{"compound": "amorphous HfO2 with 6.7×10¹⁴ OH/cm²", "system": "ZrCl4 adsorbed on a full inhibitor layer of (dimethylamino)trimethylsilane (bound by SiMe3(NMe2) + H* → SiC3H9* + C2H7N; 2.5 per nm²), less one molecule per cell,, 1.19 nm² supercell, gas pressure 10 Pa", "method": "transition-state theory on optB88-vdW//r²SCAN+rVV10", "remark": "not checked against measurements; one patch of a glass that a learned potential made; with estimated vibrations", "log10 θ_mol,eq (fractional, non-reactive) at 250 °C": 0.0}
{"compound": "amorphous SiO2 with 4.1×10¹⁴ OH/cm²", "system": "reaction [C8H18O3P]* + Ru(tmm)(CO)3 → [C8H18O3P]Ru(tmm)(CO)2* + CO (Ru(tmm)(CO)3 = tricarbonyl(trimethylenemethane)ruthenium) at a full inhibitor layer of octylphosphonic acid (bound by OctPO3H2 + OH* → PC8H18O3* + H2O; 4.1 per nm²), less one molecule per cell,, 1.45 nm² supercell, gas pressure 10 Pa", "method": "transition-state theory on ωB97M-V//r²SCAN+rVV10", "remark": "not checked against measurements; an unconfirmed saddle; one patch of a glass that a learned potential made; the reference layer relaxed to a lower form; the separated products may be too high; the slab has a lower form; with estimated vibrations", "log10(r_net / s⁻¹) per site at 150 °C, competing reactions neglected": -19.3, "log10(r_net / s⁻¹) per site at 250 °C, competing reactions neglected": -15.9, "log10(r_net / s⁻¹) per site at 350 °C, competing reactions neglected": -13.6}
{"compound": "bare TiN(100)", "system": "reaction MoCl5 → MoCl4* + Cl* at a full inhibitor layer of acetone (bound by acetone → C3H5O* + ½ H2; 3.4 per nm²), 1.78 nm² cell, gas at 10 Pa", "method": "transition-state theory on rev-vdW-DF2//r²SCAN+rVV10", "remark": "not checked against measurements; from a constrained structure, not a true saddle; with estimated vibrations", "log10(r_net / s⁻¹) per site at 250 °C, competing reactions neglected": 4.1, "log10(r_net / s⁻¹) per site at 400 °C, competing reactions neglected": 4.1, "log10(r_net / s⁻¹) per site at 550 °C, competing reactions neglected": 2.5}
{"compound": "clean (110) facet of W", "system": "reaction Ru(EtCp)2 → Ru(EtCp)* + EtCp* (Ru(EtCp)2 = bis(ethylcyclopentadienyl)ruthenium) at a full inhibitor layer of butanethiol (bound by BuSH → C4H9S* + ½ H2; 6.1 per nm²), less one molecule per cell,, surface cell area 1.48 nm²", "method": "rev-vdW-DF2//r²SCAN+rVV10", "remark": "not checked against measurements; a structure isn't fully relaxed; from a constrained structure, not a true saddle; the reference layer relaxed to a lower form", "transition-state energy referenced to the reactants at infinite separation [eV]": 4.62, "barrier height measured from the adsorbed state [eV]": 5.16, "change in transition-state energy on inhibition, inhibited minus uninhibited, most favourable site on each surface [eV]": 7.51}